compound, space group, case, method, remark, substitution energy [eV]
Ca4BiAs, I4mm, "substitutional silicon on the arsenic site, on 1 of 5 sublattice sites", DFT-LDA, doubtful: it includes the strain energy of another functional's geometry, 1.87